Simulation summary

[PBEsol] bismuth oxide [No. 167], using the Cr₂O₃ cell parameters: electronic density of states near the Fermi level (within about 0.2 eV) = 0.090 states/eV per atom
[LDA] Pt₃SeS₅ [No. 156], (0001)-plane biaxial strain: +1.5% (remark: doubtful): electronic density of states near the Fermi level (within about 0.2 eV) = 0.111 states/eV per atom
[r²SCAN] Cr₂Te₂P, isolated sheet (remark: not the ground state): electronic density of states near the Fermi level (within about 0.2 eV) = 0.316 states/eV per atom, spin polarization near the Fermi level = 62.89 %, highest spin moment of any atom = 3.063 μB
[PBE] intermetallic AuCo₄In₃ [No. 187], under an applied pressure of 7.5 GPa: electronic density of states near the Fermi level (within about 0.2 eV) = 0.942 states/eV per atom, spin polarization near the Fermi level = -62.04 %, highest spin moment of any atom = 1.811 μB
[GFN1-xTB (tight binding)] niobium tungsten sulfide (NbWS₄), isolated sheet, in-plane uniaxial ε = +2%, ⊥ shortest lattice translation: electronic density of states near the Fermi level (within about 0.2 eV) = 0.818 states/eV per atom, ΔE vs. the undeformed cell = 2.964 meV/atom, uniaxial stress (tension positive) = 1.371 N/m
[PBE] cobalt platinum boride (CoPtB₂) [No. 38], using the CoNiB₂ cell parameters: electronic density of states near the Fermi level (within about 0.2 eV) = 0.358 states/eV per atom, mean Fermi velocity ⟨v_F⟩ = 4.833 10⁵ m/s
[revPBE] silver telluride [No. 216] (remark: doubtful: the average over energy may be far from the value at the Fermi level itself, and can even change the other way): electronic density of states near the Fermi level (within about 0.2 eV) = 0.099 states/eV per atom
[PBEsol] AgAsSe2 [R-3m], at 1 GPa: electronic density of states near the Fermi level (within about 0.2 eV) = 0.162 states/eV per atom, mean Fermi velocity ⟨v_F⟩ = 5.212 10⁵ m/s
[r²SCAN] CuO [Fm-3m]: electronic density of states near the Fermi level (within about 0.2 eV) = 0.734 states/eV per atom, mean Fermi velocity ⟨v_F⟩ = 4.631 10⁵ m/s
[r2SCAN+D3(BJ)] intermetallic NdAuPb [No. 186], using the NdAuSn cell parameters: electronic density of states near the Fermi level (within about 0.2 eV) = 1.575 states/eV per atom, spin polarization near the Fermi level = 81.83 %, highest spin moment of any atom = 3.012 μB
[LDA] intermetallic MnRhLi₂ [No. 225], under an applied pressure of 3 GPa: electronic density of states near the Fermi level (within about 0.2 eV) = 0.380 states/eV per atom, mean Fermi velocity ⟨v_F⟩ = 4.797 10⁵ m/s, spin polarization near the Fermi level = -16.12 %, highest spin moment of any atom = 3.727 μB
[WC] MoGeSi [P4/mmm]: electronic density of states near the Fermi level (within about 0.2 eV) = 0.149 states/eV per atom
[PBE] gold, under an applied pressure of 6 GPa: electronic density of states near the Fermi level (within about 0.2 eV) = 0.267 states/eV per atom, mean Fermi velocity ⟨v_F⟩ = 14.06 10⁵ m/s
[GFN1-xTB (tight binding)] Si₅Ge₄Sn [No. 160], under an applied pressure of 2 GPa: electronic density of states near the Fermi level (within about 0.2 eV) = 0.079 states/eV per atom
[PBEsol] PbNbO3 [Pm-3m]: electronic density of states near the Fermi level (within about 0.2 eV) = 0.398 states/eV per atom, isotropic shear modulus μ (Hill approximation) = 33.74 GPa, polycrystalline Young's modulus (Hill) = 95.71 GPa, elastic stiffness coefficient c11 = 347.5 GPa, elastic stiffness coefficient c12 = 119.5 GPa, elastic stiffness coefficient c44 = 10.06 GPa
[PBE+D3(BJ)] InBNP [No. 156]: electronic density of states near the Fermi level (within about 0.2 eV) = 0.226 states/eV per atom